Calculated properties

We ran r2SCAN+rVV10 on antipolar orthorhombic (Pbca) ZrO2 with Ti on 12.5% of the cation sites (clamped to the polar phase's (001) plane at -2% biaxial strain, in its own lowest orientation, one quasi-random Zr28Ti4O64 cell) and found that its mean net Bader charge of Ti is 2.35 e, its mean net Bader charge of Zr is 2.69 e and its mean net Bader charge of O is -1.32 e.
When an ordered monolayer of the amine C4H11N (R-NH2 → RNH2*, R = butyl) on adsorbate-free Ta(110) surface (areal density 4.35 nm⁻², 1-molecule supercell) is calculated with BEEF-vdW on rev-vdW-DF2 geometries (remark: this kind of calculation missed its lab check; such changes were mostly too negative), the Φ<sub>coated</sub> − Φ<sub>uncoated</sub> is -2.75 eV.
We ran harmonic transition-state theory on optB88-vdW//rev-vdW-DF2 on the reaction HCHO* → HCO* + H* on Ru(0001) precovered with 9.8 CO per nm² (1.02 nm² cell) (remark: the same calculation in rev-vdW-DF2 missed its lab check on clean surfaces' barriers; any barrier to entering the layer is left out) and found that its log10 of the reactive uptake coefficient at 300 °C, excluding site blocking by the layer is 0.0.
We ran HSE06 on r2SCAN+rVV10 geometries on Ca-Ge co-doped wurtzite AlN with 25% Ca and 25% Ge on the cation sites (no applied stress, one quasirandom Al<sub>24</sub>Ca<sub>12</sub>Ge<sub>12</sub>N<sub>48</sub> supercell, single-domain homogeneous reversal by way of the h-BN-type structure) and found that its computed electronic band gap (at the transition state) is 2.0 eV.
When the recoil ejection of OSiF3 from the surface of α-cristobalite SiO2(101) with 4.9 F per nm², then modified (O replaced by 2 F: 3.7 per nm²) (kick along the outward normal to the group OSiF3 as a whole, which has 1 O-Si bond to the surface and whose O lies 2.54 Å below the highest atom, 1.63 nm² cell at 0 K, one trajectory after a recoil of 13.1 eV) is calculated with r2SCAN molecular dynamics, the magnetization integrated over the atomic spheres of the OSiF<sub>3</sub> at 134.38 fs is 0.52 μ_B.
We ran PBEsol on the band of the Al-C stretch of CH3 bonded to Al (mixed with the skeletal bend at Al bonded to C and three O; rock of CH3 bonded to Al; one mode per cell) at the reacting site before the step O-AlMe(OiPr)* + H2O → O-Al(OH)(OiPr)* + CH4 (earlier: AlMe2(OiPr) monomer binds at O-H and loses Me as CH4) on a-InGaZnO<sub>4</sub> terminated by OH at an areal density of 6.9 nm⁻² (simulation cell of 1.2 nm²) (remark: not checked against measurements; one small patch, and a learned potential made the glass; rough, from few k-points) and found that its integrated IR absorption intensity per cell, summed over both in-plane polarisations is 18 km/mol.
We ran PBEsol ΔSCF on r2SCAN+rVV10 geometries on an O atom (in C2CoNO3; bonded to C; one of 2 alike) of the adsorbed product of the step Co(CO)3(NO) → Co(CO)2(NO)* + CO on hydroxylated m-HfO<sub>2</sub>(-111) slab with 2.3 singly coordinated and 2.3 bridge-bonded OH groups per nm² of surface (adsorption density 0.76 nm⁻²) (remark: not checked against measurements; the product may have lower forms; less sure, as electrons probably drifted into a level that the hole pulls down) and found that its O 1s core-level shift (CLS) from the line of O bound to C in gas-phase Co(CO)<sub>3</sub>(NO) is -1.86 eV.
We ran HSE06 on r2SCAN geometries on an O atom (bonded to 4 Zn; to 5 Zn without the defect; 2.99 Å from the defect) at interstitial H (charge +1; as a hydroxyl; nearest metals Zn at 2.4 Å, Zn at 2.5 Å, Zn at 2.6 Å, Zn at 2.8 Å and Zn at 2.8 Å) in amorphous Ga-Zn oxide (Ga:Zn = 1:5) (remark: such values missed their lab check; a learned potential made the glass) and found that its NQCC C_Q for ¹⁷O is 2.79 MHz.
We ran r2SCAN on HSE06 geometries on substitutional F on the O site neighboring substitutional Y on the Zr site (F<sub>O</sub>–Y<sub>Zr</sub>) in HZO (space group Pc) (polar orthorhombic phase, Hf and Zr in alternate (001) planes, charge +1, spin 1/2, on the O site with 1 Hf and 2 Zr at a mean 2.11 Å, about C1 symmetry, nucleus: O with 2 Hf at 2.05 to 2.29 Å and 1 Zr at 2.17 Å, 2.39 Å from the atom with the most spin) (remark: a lower, rearranged state exists; in a test radical the isotropic part was over 25% off the all-electron value) and found that its ¹⁷O isotropic hyperfine coupling constant is -45.1 MHz and its ¹⁷O dipolar hyperfine coupling T (A∥ = a<sub>iso</sub> + 2T) is -44.2 MHz.
We ran rev-vdW-DF2 on the fragmentation of adsorbed SiCl<sub>2</sub>OH into SiCl<sub>2</sub> and OH adspecies on Si-terminated Mo<sub>5</sub>Si<sub>3</sub>(110) (remark: not checked against measurements) and found that its Δ<sub>r</sub>E for separately adsorbed species is 0.04 eV.
We ran PBEsol (partly with r2SCAN force constants) + T-matrix and Boltzmann transport on C on Zn's site in zinc-blende ZnSe (space group F-43m) (neutral, 1e20 defects/cm³) (remark: the same calculation in r2SCAN missed its lab check; from a small supercell, whose images affect the defect strongly) and found that its κ<sub>L</sub> at 200 K is 14.4 W/m-K, its κ<sub>L</sub> at 400 K is 8.25 W/m-K and its κ<sub>L</sub> at 600 K is 5.66 W/m-K.
We ran r2SCAN with half a core hole on an O atom (neighbours Ga at 1.91 Å (which has 5 O), Zn at 2.07 Å (4 O), Zn at 2.08 Å (5 O), In at 2.31 Å (6 O), In at 2.43 Å (6 O)) in amorphous In-Ga-Zn oxide (In:Ga:Zn = 2:1:3) (defect-free, quenched sample 6, rearranged to a lower form, 1 eV broadening, energy scale calibrated to ZnO's measured peak) (remark: not checked against measurements; a learned potential made the glass) and found that its O K-edge XAS peak cross-section (1st of 3 peaks) is 0.82 Mb, its oxygen K-edge photoabsorption cross section at peak 2 of 3 is 0.97 Mb and its peak absorption cross section σ<sub>peak</sub> at the oxygen K edge (3rd peak out of 3) is 0.87 Mb.